First-principles data

Be-substituted InAlP2 (P-4m2, 3.12% of Al atoms replaced, dopant density 3.4×10²⁰ cm⁻³) (ordered alloy supercell, periodic charge-neutral doping, pristine r2SCAN lattice constants, SOC not included) was studied in LAK on r²SCAN geometries (remark: the same calculation in HSE06 missed its lab check), where its theoretical change in the gap between the host-like VBM and CBM on doping equals -0.018 eV.

Si-substituted GaAlAs2 (P-4m2, 3.12% of Ga atoms replaced, dopant density 3.4×10²⁰ cm⁻³) (ordered alloy supercell, periodic charge-neutral doping, pristine r2SCAN lattice constants, SOC not included) was studied in TASK on r²SCAN geometries (remark: the same calculation in HSE06 missed its lab check), where its theoretical change in the gap between the host-like VBM and CBM on doping equals -0.051 eV.

Within TASK on r²SCAN geometries, Se-doped 3C-SiC (F-43m, 7.6×10²⁰ cm⁻³, 1.56% of C sites substituted) (neutral dopants in a periodic supercell, undoped r2SCAN lattice parameters, without SOC) (remark: the same calculation in HSE06 missed its lab check) is found to have a theoretical change in the gap between the host-like VBM and CBM on doping of -0.112 eV.

Within HSE06 on r²SCAN+rVV10 geometries, 2H-WS2 (P63/mmc) with Cl on 6.25% of the S sites (2.3×10²¹ cm⁻³) (bulk layered crystal, periodic array of neutral dopants, at the undoped r2SCAN+rVV10 lattice, site symmetry 3m, no spin-orbit coupling) (remark: this method missed its lab check; another form is close in energy, and other methods may prefer it) is found to have a theoretical change in the gap between the host-like VBM and CBM on doping of -0.238 eV.

F-43m GaSb containing 5.5×10²⁰ cm⁻³ of S_Sb defects (3.12% of Sb sites) (neutral dopants in a periodic supercell, lattice constants fixed at the undoped r2SCAN+rVV10 values, without SOC) was studied in LAK on r²SCAN geometries (remark: the same calculation in HSE06 missed its lab check), where its theoretical change in the gap between the host-like VBM and CBM on doping equals -0.095 eV.

F-43m GaAs containing 3.4×10²⁰ cm⁻³ of Sb_As defects (1.56% of As sites) (neutral dopants in a periodic supercell, undoped r2SCAN lattice parameters, without SOC) was studied in TASK on r²SCAN geometries (remark: the same calculation in HSE06 missed its lab check), where its theoretical change in the gap between the host-like VBM and CBM on doping equals -0.013 eV.

InAlP2 (P-4m2) with 1.56% Ge substitution for P (3.4×10²⁰ cm⁻³) (ordered alloy supercell, periodic charge-neutral doping, pristine r2SCAN lattice constants, SOC not included) was studied in DFT-r2SCAN (remark: not checked against measurements; other states lie between the host-like edges), where its theoretical change in the gap between the host-like VBM and CBM on doping equals -0.042 eV.

ZnSe (F-43m) with 6.25% of the Se atoms replaced by P (1.4×10²¹ cm⁻³) (neutral dopants in a periodic supercell, undoped r2SCAN lattice parameters, without SOC) was studied in LAK on r²SCAN geometries (remark: the same calculation in HSE06 missed its lab check), where its theoretical change in the gap between the host-like VBM and CBM on doping equals -0.053 eV.

Within HSE06 on r²SCAN geometries, Si-substituted InAlP2 (P-4m2, 6.25% of Al atoms replaced, dopant density 6.8×10²⁰ cm⁻³) (ordered alloy supercell, periodic charge-neutral doping, pristine r2SCAN lattice constants, SOC not included) (remark: this method missed its lab check) is found to have a theoretical change in the gap between the host-like VBM and CBM on doping of -0.034 eV.

InP (F-43m) with Tl on 6.25% of the In sites (1.2×10²¹ cm⁻³) (periodic array of neutral dopants, at the undoped r2SCAN+rVV10 lattice, no spin-orbit coupling) was studied in TASK on r²SCAN geometries (remark: the same calculation in HSE06 missed its lab check), where its theoretical change in the gap between the host-like VBM and CBM on doping equals -0.173 eV.

C-substituted Si3Ge (P-4m2, 1.04% of Si atoms replaced, dopant density 3.8×10²⁰ cm⁻³) (ordered alloy, supercell with periodic neutral dopants, site neighbouring 4 Si, lattice constants from r2SCAN for the undoped host, -42m site, no spin-orbit) was studied in TASK on r²SCAN geometries (remark: the same calculation in HSE06 missed its lab check; another form is close in energy, and other methods may prefer it), where its theoretical change in the gap between the host-like VBM and CBM on doping equals -0.021 eV.

Within HSE06 on r²SCAN geometries, aluminum-doped c-ZnS (F-43m) (Al on 6.25% of Zn sites, 1.6×10²¹ Al atoms per cm³) (neutral dopants in a periodic supercell, undoped r2SCAN lattice parameters, without SOC) (remark: this method missed its lab check) is found to have a theoretical change in the gap between the host-like VBM and CBM on doping of -0.118 eV.

Within HSE06 on r²SCAN geometries, F-43m AlSb containing 5.4×10²⁰ cm⁻³ of Be_Al defects (3.12% of Al sites) (neutral dopants in a periodic supercell, lattice constants fixed at the undoped r2SCAN+rVV10 values, without SOC) (remark: this method missed its lab check) is found to have a theoretical change in the gap between the host-like VBM and CBM on doping of -0.036 eV.

Si-substituted GaAlAs2 (P-4m2, 6.25% of Ga atoms replaced, dopant density 6.8×10²⁰ cm⁻³) (ordered alloy supercell, periodic charge-neutral doping, pristine r2SCAN lattice constants, SOC not included) was studied in LAK on r²SCAN geometries (remark: the same calculation in HSE06 missed its lab check), where its theoretical change in the gap between the host-like VBM and CBM on doping equals -0.067 eV.

Within HSE06 on r²SCAN geometries, a 3C-SiC crystal (F-43m) with 1.5×10²¹ selenium atoms per cubic centimeter incorporated on 3.12% of its silicon sites (without spin-orbit coupling, r2SCAN cell size and shape kept as before doping, periodically spaced neutral dopants, local point group -43m) (remark: this method missed its lab check; another form is close in energy, and other methods may prefer it) is found to have a theoretical change in the gap between the host-like VBM and CBM on doping of -0.113 eV.

F-43m SiGe containing 3.7×10²⁰ cm⁻³ of Pb_Ge defects (1.56% of Ge sites) (ordered alloy supercell, periodic charge-neutral doping, pristine r2SCAN lattice constants, SOC not included) was studied in TASK on r²SCAN geometries (remark: the same calculation in HSE06 missed its lab check), where its theoretical change in the gap between the host-like VBM and CBM on doping equals -0.032 eV.